formula & symmetry & case & functional & remark & result \\
\hline
Si-C bond breaking in the Si(OH)F$_{2}$-CH$_{2}$SiH$_{3}$ model cluster for SiC or SiCO (etchant: HF, solvent: water) & - & 3 further explicit waters, etchant at 1 mol/L, associative path & B3LYP-D4/C-PCM & this method missed its lab check & free energy rise between the two structures that determine the ωB97M-V barrier (25 °C) 160.0 kJ/mol \\
diamond cubic Si & - & Cr$_{\mathrm{i}}$-C$_{\mathrm{Si}}$ associate, charge 0, spin 2, about Cs symmetry, nucleus: Si with 1 C at 1.91 Å and 3 Si at 2.37 to 2.42 Å, 3.8 Å from the atom with the most spin & DFT-HSE06 & - & local spin population from Voronoi analysis 0.017 electrons; site-projected net spin of s character (PAW sphere) 0.003 electrons; p-projected spin magnetization within the atom's PAW sphere 0.004 electrons; atomic d spin population ρ$_{d}$ (PAW sphere) 0.001 electrons \\
Ru & P63/mmc & jump of one host Ru atom into a neighboring Ru vacancy, 2.64 Å jump with fractional vector 0.33, 0.67, 0.5 & PBEsol + a wind-force scattering model & the same calculation in r2SCAN missed its lab check; its sign is often wrong in transition metals & wind effective charge–resistivity product K for current along the hop direction (negative if the atom is pushed with the electrons) 148 μΩ cm \\
clean Mo(110) vs. β-Si$_{3}$N$_{4}$(0001) bearing 6.0 OH/nm² and 6.0 NH/nm² & - & initial uptake of MoCl5 with no inhibitor, precursor at 10 Pa & transition-state theory on rev-vdW-DF2//r2SCAN+rVV10 (no better than guessing on published processes) & this method missed its lab check on sticking probabilities; first steps on ideal surfaces, not a film's selectivity; the slab has a lower form; this approach missed its lab check on selectivity; uptake on Mo(110) may be too high; uptake on hydroxylated Si3N4 may be too high & log₁₀ of the uptake-rate ratio of Mo(110) to hydroxylated Si$_{3}$N$_{4}$ at 250 °C 6.5; log₁₀ of the uptake-rate ratio of Mo(110) to hydroxylated Si$_{3}$N$_{4}$ at 400 °C 6.0; log₁₀ of the uptake-rate ratio of Mo(110) to hydroxylated Si$_{3}$N$_{4}$ at 550 °C 5.7 \\
gas-phase dissociative electron attachment e⁻ + AlMe(OH2) → Al(OH2)⁻ (rearranged) + CH3 & - & - & CCSD(T)//ωB97X-D3(BJ) & not checked against measurements & thermodynamic threshold (T = 0 K) 0.16 eV \\
Ti(N(CH3)2)3Cp adsorbed on N/Ti-terminated TiN(100) & - & - & rev-vdW-DF2 & - & ΔZPE_ads 0.02 eV; Bader charge on the adsorbate (net) -0.09 e; work function change upon adsorption at one adsorbate per 1.34 nm² -0.40 eV; highest harmonic wavenumber of the adsorbate 3145 cm^-1 \\
a free-standing (001) film of 6 cation layers cut from polar orthorhombic (Pca21) HfO2 & - & polar axis c, 1×2 cell, with 3 × (F⁻ added on the positive face and O replaced by F on the negative face) per 52 Å² cell & r2SCAN+rVV10 & not checked against measurements; it may have no barrier to the lower form; only metastable; the k-mesh can miss a band edge & surface ionization energy at the positive end of the polarization 7.60 eV; ionization energy of the negative polar surface 8.20 eV; E$_{vac}$ − E$_{CBM}$ at the positive polar face 2.84 eV; electron affinity (negative polarization face) 3.43 eV; calculated bandgap energy (counting any surface states) 4.77 eV \\
gaseous NI2 & - & - & ωB97M-V//PBE0-D3(BJ) & - & ground-state spin multiplicity 2 \\
gaseous SnMe3(NC4H8) & - & name: trimethyl(pyrrolidino)tin & ωB97X-D3(BJ) & - & shortest center-to-ligand Sn-C distance 2.127 Å; center-to-ligand d$_{max}$(Sn–C) 2.138 Å; distance between Sn and N 2.029 Å; minimum bond angle θ(C–Sn–C) 111 deg; largest carbon–tin–carbon bond angle 113 deg; smallest C–Sn–N bond angle 106 deg \\
adsorbed H atom on the bare (10-10) surface of GaN & - & coverage 1.01 per nm² & r2SCAN+rVV10 & - & Bader charge on the adsorbate (net, positive for electron loss) 0.36 e; vacuum level shift ΔE$_{vac}$ due to adsorption -0.17 eV; size of the Hirshfeld-partitioned spin moment on the adsorbed species 0.01 μ_B \\
gas-phase electron-impact dissociative ionization C$_{2}$F$_{5}$CH$_{2}$OH + e⁻ → F⁺ + CF$_{3}$CFCH$_{2}$OH + 2e⁻ & - & parent molecule: 2,2,3,3,3-pentafluoro-1-propanol & B2GP-PLYP-D3(BJ)//ωB97X-D3(BJ) & this method's mean absolute error is over its lab check's limit & thermodynamic threshold (T = 0 K) 22.31 eV \\
single Cu adatom on a coherently strained Ta bilayer on a substrate of W(110) & - & - & transition-state theory on RPBE with r2SCAN+rVV10's prefactor & not checked against measurements; the added element's arrangement is assumed & jump rate per path along the easiest diffusion direction at 25 °C 4.4e+07 s⁻¹; jump rate per path along the easiest diffusion direction at 100 °C 3.5e+08 s⁻¹; jump rate per path along the easiest diffusion direction at 250 °C 3.7e+09 s⁻¹; jump rate per path along the easiest diffusion direction at 400 °C 1.3e+10 s⁻¹ \\
NiSi(010) (clean surface, Pnma indexing, b = shortest axis) & - & surface Si atom (bonded to 4 Ni and Si, and to Cl of the adsorbate; 0.1 Å above the adsorbate-free surface's top heavy atom) beside reacted SiMe3Cl (split into C3H9Si (on Si) and Cl (on Si)), coverage 0.89 per nm² & RPBE ΔSCF on r2SCAN+rVV10 geometries & its lab check passed, but had no case like this; the thin slab distorts; the surface is metastable, as it has a lower form; other products may be lower & Si 2p3/2 binding energy (referenced to the Fermi level, calibrated to one measured line) 99.91 eV; ΔBE(Si 2p3/2) vs. the substrate peak 0.23 eV \\
amorphous InGaZnO$_{4}$ quenched at 270 K/ps & - & O atom (bonded to 1 In, 1 Ga and 1 Zn at 1.87 to 2.05 Å), defect-free, quenched sample 7 & DFT-r2SCAN & such values missed their lab check; a learned potential made the glass & electric quadrupole coupling constant C_Q of the O-17 nucleus 5.46 MHz; EFG asymmetry parameter η 0.22 \\
Mg-doped wurtzite BeO with Mg on 4.17% of cation sites & - & stress-free, one quasi-random Be46Mg2O48 cell, single domain & DFT-r2SCAN & not checked against measurements & e33 0.42 C/m2; e31 -0.22 C/m2; e15 -0.07 C/m2; piezoelectric modulus e$_{31}$,f of a laterally clamped film -0.31 C/m2 \\
gaseous Ir(CO)(N2)⁺ & - & triplet, cation of: carbonyl(dinitrogen)iridium & ωB97X-D3(BJ) & - & net Hirshfeld charge on the Ir atom 0.55 e; Hirshfeld charge on the CO ligand 0.21 e; Hirshfeld charge on the dinitrogen ligand 0.24 e; unpaired spin population on iridium from Hirshfeld analysis 1.96; Hirshfeld fragment spin population ρ$_{spin}$ of the carbonyl ligand 0.03; Hirshfeld spin population on the dinitrogen ligand 0.02 \\
V & Im-3m, No. 229 & N$_{\mathrm{i}}$ defect, most stable site, N next to 6 V & DFT-r2SCAN & run without spin, though r2SCAN would give the crystal moments; rough, from a coarse k-mesh & V$_{rel}$ 6.0 Å^3 \\
the reaction MoBr4(g) + 8 SiH2I2(g) → MoSi2(s) + 4 SiI4(g) + 2 SiBr2(g) + 8 H2(g) & - & - & ωB97M-V with measured sublimation enthalpies and rev-vdW-DF2's formation energy of the solid & this method missed its lab check & 298 K reaction enthalpy -1.98 eV \\
amorphous Al$_{2}$O$_{3}$ surface with OH at an areal density of 7.2 nm⁻² & - & O atom (bonded to S) of intact adsorbed MeSO3H, coverage 0.90 per nm² & r2SCAN ΔSCF on r2SCAN+rVV10 geometries & not checked against measurements; one small patch, and a learned potential made the glass; the surface is metastable, as it has a lower form; at best metastable, as a reacted form is lower & O 1s core-level shift vs. S-bonded O in gaseous MeSO3H -0.78 eV; initial-state part of the O 1s shift (relative to O bonded to S in gaseous MeSO3H) 0.11 eV; final-state (screening) part of the O 1s shift (relative to O bonded to S in gaseous MeSO3H) -0.89 eV \\
1L-ZrSe$_{2}$ on polar 1L-In$_{2}$S$_{3}$ (α-In$_{2}$Se$_{3}$ type) & - & 1×1 on 1×1 cells, the polar layer strained to fit, as the polar layer's dipole switches from away from ZrSe2 to toward it & r2SCAN+rVV10 & not checked against measurements & change in areal energy density 0.60 meV/Å^2; shift of the ZrSe$_{2}$ valence band maximum relative to that of the polar layer -1.635 eV; change in the interlayer electrostatic potential offset (mean over ZrSe$_{2}$ atoms minus mean over polar-layer atoms) 1.601 V \\
gas-phase ion-pair formation e⁻ + BBr3(PMe3) → BBr2(PMe3)⁺ + Br⁻ + e⁻ & - & - & r2SCAN-D4//ωB97X-D3(BJ) & not checked against measurements & thermodynamic threshold (T = 0 K) 6.02 eV \\
amorphous In-Ga oxide (In:Ga = 3:1) & - & O atom (bonded to 2 In and 1 Ga; 2.46 Å from the defect) at interstitial H (charge -1; as H on metal; nearest metals Ga at 1.5 Å, Ga at 3.0 Å, In at 3.0 Å, Ga at 3.1 Å and Ga at 3.2 Å) & HSE06 on r2SCAN geometries & such values missed their lab check; a learned potential made the glass; usually not the lowest form at this charge & electric quadrupole coupling constant C_Q of the O-17 nucleus 6.15 MHz \\
gaseous Mg(OEt)2 & - & name: diethoxomagnesium & binary-encounter-Bethe (BEB) theory on Hartree-Fock orbitals with an ωB97M-V threshold & not checked against measurements & Maxwellian-averaged ionization rate coefficient at an electron temperature of 2 eV 4.1e-16 m³/s; Maxwellian-averaged ionization rate coefficient at an electron temperature of 3 eV 3.2e-15 m³/s; Maxwellian-averaged ionization rate coefficient at an electron temperature of 5 eV 2.1e-14 m³/s; Maxwellian-averaged ionization rate coefficient at an electron temperature of 10 eV 1.1e-13 m³/s \\
second intermediate in the aqueous cleavage of the Si-O bond of Si(OH)3-OGe(OH)3 (a cluster model of SiGe's oxide) by HF2⁻ & - & 3 further explicit waters, etchant at 1 mol/L, associative path; at this point: adduct & ωB97M-V/SMD//B3LYP-D4 & - & Si-O WBO (bond to leaving group) 0.32; IAO-derived charge of the silicon center 1.93 e; charge of the departing O atom in the intrinsic atomic orbital basis -0.82 e; Wiberg bond index of the newly formed Si–F bond 0.53 \\